Simulation summary

1. In4SbBi3 (Pmma), Pmma order with 50% unlike pairs: PBE energy relative to the I4mm ordering -0.343 meV/atom
2. Sr4BiSb (Cmcm): r2SCAN0 (remark: doubtful: it includes the strain energy of another functional's geometry) energy relative to the I4mm ordering 0.701 meV/atom
3. barium strontium titanium oxide (BaSrTi2O6) (P4/mmm), 67% unlike-species pairs, P4/mmm ordering: rigid-ion Morse (force field) (remark: doubtful) energy relative to the I4mm ordering -3.006 meV/atom
4. strontium lanthanum copper oxide (SrLaCuO4) (Cmmm): rSCAN (remark: doubtful: it includes the strain energy of another functional's geometry) energy relative to the I4mm ordering -2.371 meV/atom
5. YSc2In2N5 (Amm2): PBE (remark: doubtful: it includes the strain energy of another functional's geometry) energy relative to the I4mm ordering -1.379 meV/atom
6. yttrium scandium indium nitride (YScInN3) (Cmcm): PBE energy relative to the I4mm ordering 7.855 meV/atom, harmonic average of the effective mass of holes over crystal directions 0.451 m0
7. Li2SrTaNbO7 (Cmcm): PBEsol energy relative to the I4mm ordering 0.204 meV/atom
8. SrYCoO4 (Cmcm), Amm2 order with 78% unlike pairs: PET-OMat-S (machine-learned potential) energy relative to the I4mm ordering 34.87 meV/atom
9. strontium lead titanium oxide (SrPbTi2O6) (P4mm), 33% unlike-species pairs, P4mm ordering: MACE-MPA-0 (machine-learned potential) energy relative to the I4mm ordering 9.499 meV/atom
10. ruthenium tungsten oxide (RuWO5) (P4/mmm): r²SCAN (remark: doubtful: it includes the strain energy of another functional's geometry) energy relative to the I4mm ordering 3.406 meV/atom
11. molybdenum tungsten oxide (MoWO5) (Cmcm): vdW-DF-cx+U (remark: doubtful: it includes the strain energy of another functional's geometry) energy relative to the I4mm ordering -2.215 meV/atom
12. barium calcium hafnium oxide (BaCaHf2O6) (P4mm), 67% unlike-species pairs, P4mm ordering: r²SCAN (remark: doubtful: it includes the strain energy of another functional's geometry) energy relative to the I4mm ordering -1.445 meV/atom
13. yttrium scandium indium nitride (YSc3InN5) (Cmmm): revPBE (remark: doubtful: it includes the strain energy of another functional's geometry) energy relative to the I4mm ordering 5.225 meV/atom